First-principles data

BaAg2S2 (space group P-3m1) | Slack's formula on r2SCAN's elastic constants | phonon thermal conductivity at T = 300 K (Slack model): 1.8 W/mK
LiHCl2 (space group Pmn21) | Slack's formula on r2SCAN's elastic constants | phonon thermal conductivity at T = 300 K (Slack model): 2.7 W/mK
NaTa(BO3)2 (space group R-3) | Slack's formula on r2SCAN's elastic constants | phonon thermal conductivity at T = 300 K (Slack model): 5.4 W/mK
NaAuSe (space group Pnma) | Slack's formula on r2SCAN+rVV10's elastic constants | phonon thermal conductivity at T = 300 K (Slack model): 0.2 W/mK
delafossite CuInO2 (space group R-3m) | Slack's formula on r2SCAN's elastic constants | phonon thermal conductivity at T = 300 K (Slack model): 3.6 W/mK
KCuO2 (space group Cmcm) | Slack's formula on r2SCAN's elastic constants | phonon thermal conductivity at T = 300 K (Slack model): 1.4 W/mK
Zn2Pt3O8 (space group C2/m) | Slack's formula on r2SCAN's elastic constants | phonon thermal conductivity at T = 300 K (Slack model): 2.4 W/mK
RaThO3 (space group P4/mbm) | Slack's formula on r2SCAN's elastic constants | phonon thermal conductivity at T = 300 K (Slack model): 6.3 W/mK